Computed values

r2SCAN on HSE06 geometries run on rutile stannic oxide in P4_2/mnm, nitrogen–antimony defect pair (NO–SbSn), charge +1, spin 1/2, about Cs symmetry, nucleus: N with 1 Sb at 2.07 Å and 2 Sn at 2.14 Å, part of the defect and with the most spin (remark: in a test radical the isotropic part was over 25% off the all-electron value) finished: isotropic ¹⁴N hyperfine coupling a = 59.2 MHz, axial ¹⁴N hyperfine coupling b (A∥ = a + 2b) = 41.3 MHz
r²SCAN run on amorphous oxide with a metal composition of In:Ga:Zn = 1:4:1, O atom (bonded to 1 In, 1 Ga and 1 Zn; 3.83 Å from the defect) at an O vacancy (charge +2; the missing O was bonded to 2 Ga and 2 Zn; nearest metals Ga at 2.0 Å, Zn at 2.4 Å, Ga at 2.8 Å, Zn at 2.9 Å and Zn at 3.3 Å) (remark: such values missed their lab check; a learned potential made the glass) finished: quadrupole coupling C_Q of ¹⁷O = 6.40 MHz, field-gradient asymmetry η = 0.45
PW6B95-D3(BJ)//ωB97X-D3(BJ) run on the gas-phase protolysis MoI4 + CH3OH → Mo(CH3O)I3 + HI (remark: the same calculation in ωB97M-V missed its lab check on transition metals' reaction enthalpies) finished: reaction enthalpy at 298 K = 31.6 kJ/mol
r2SCAN+rVV10 run on hydroxylated MgO(111) with 13.1 of its 13.1 bridging OH groups per nm² replaced by Cl, 0.92 nm^2 surface supercell (remark: a rebuilt layer, which a real surface needn't reach) finished: shift of the vacuum level from the unmodified surface (against the potential deep in the slab) = 4.25 eV
r²SCAN run on monoclinic hafnium dioxide in P2_1/c, tungsten–vacancy defect pair (WHf–VO), O site with 3 Hf at avg. 2.08 Å, spin moment 2 μB for charge +2 and 1 μB for charge +1, metastable state at charges +2 and +1 (remark: such values missed their lab check) finished: emission width at 0 K (electron capture at charge +2) = 0.44 eV
r2SCAN+rVV10 run on polar orthorhombic (Pca21) Hf0.5Zr0.5O2 with Mg on 6.25% of the cation sites and W on 6.25% of the cation sites, stress-free, one quasi-random Hf14Zr14Mg2W2O64 cell, uniform polarization reversal with the polar and spacer layers swapping roles finished: mean travel of the anions relative to the cations = 0.554 Å, effective charge of an anion over its travel = -1.98 e
RPBE ΔSCF on r2SCAN+rVV10 geometries run on Ir(111), with a quarter layer of O in fcc hollows (2×2), Si atom (in Br2Si; bonded to 2 Br, and to O and Ir of the surface) of reacted SiBr4 (split into Br2Si (on Ir and O) and 2 × Br (on Ir)), coverage 0.98 per nm² (remark: not checked against measurements; other products may be lower) finished: core-level Si 2p3/2 binding-energy shift (relative to Si bonded to 4 Br in gaseous SiBr4, after adding the adsorbate-free surface's work function) = -3.30 eV
r²SCAN run on an N dangling bond (backed by two Al and one Ga) near the interface of Si3N4 on the polar faces of Al0.25Ga0.75N, 0.8 Å into the Al0.25Ga0.75N from interface 2, the N face, (000-1), of Al0.25Ga0.75N against Si3N4, total charge 0, reaction: N-H → bare N + H on a nearby anion (remark: one path at one site in one model; only H's modes are counted; not checked against measurements) finished: zero-point correction to the forward barrier (with hydrogen) = -0.148 eV, zero-point correction to the forward barrier (with deuterium) = -0.105 eV, zero-point correction to the reverse barrier (with hydrogen) = -0.149 eV, zero-point correction to the reverse barrier (with deuterium) = -0.105 eV, zero-point correction to the reaction energy (with hydrogen) = 0.001 eV, zero-point correction to the reaction energy (with deuterium) = 0.001 eV
HSE06 on r2SCAN geometries run on indium zinc oxide (amorphous, 2 In per 1 Zn), In atom (bonded to 5 O at 2.04 to 2.22 Å), pristine structure from quench run 7 (remark: such values missed their lab check, which had only other elements; a learned potential made the glass) finished: quadrupole coupling C_Q of ¹¹⁵In = 187 MHz
HSE06 ΔSCF on r2SCAN geometries run on zinc-blende ZnSe in F-43m, Ag on Zn's site, charge -1, atom: Se with 3 Zn at 2.40 Å and 1 Ag at 2.59 Å, 2.6 Å from the defect (remark: such values missed their lab check, which had only other elements) finished: core-level Se 3d binding-energy shift (relative to the perfect crystal) = -0.75 eV
rev-vdW-DF2 run on decomposition of chemisorbed or physisorbed CH3N to surface-bound CH3 and N on Al/Ru-terminated RuAl(110) finished: C-N distance in the transition state (breaking bond) = 2.01 Å, magnitude of the transition state's imaginary frequency (rigid slab) = 509 cm-1, net Bader charge on the adsorbate in the transition state = -1.06 e, zero-point correction to the forward barrier = -0.10 eV
r2SCAN+rVV10 run on amorphous SiO2 surface bearing 1.4 free OH groups per square nanometer, etch step (*O)2Si(OH)2 + H2O(g) → (*O)Si(OH)3 + *OH (H2O breaking the Si-O back bond; once the site has reacted with 1 H2O), Si site, reactant r(Si-O) = 1.61, 1.62, 1.63, 1.63 Å, rupture of the 1.63 Å bond, A_cell = 1.45 nm² (remark: this method missed its lab check on barriers; a higher saddle may lie on the way; one patch of a glass that a learned potential made; one site of one small amorphous model; the surface is metastable, as it has a lower form) finished: activation barrier (from the adsorbed state) = 1.45 eV, transition-state energy (relative to the separated reactants) = 0.77 eV, reverse barrier = 1.03 eV